First-principles data

hydroxylated (-111) surface of monoclinic ZrO2 with 4.5 bridging OH groups per nm², surface Zr atom (bonded to 8 O; 1.6 Å below the adsorbate-free surface's top heavy atom) beside reacted acetylacetone (enol) (split into C5H7O2 (on Zr) and H (on O)), areal coverage of 0.75 per square nanometer by PBEsol ΔSCF on r²SCAN+rVV10 geometries (remark: its lab check passed, but had no case like this; its calibration, in a metal, may not carry over; other products may be lower; less sure for a transition metal in a compound) → Zr 3d5/2 BE (vs. E_vac of the adsorbate-free surface, one-point calibration to experiment) 186.09 eV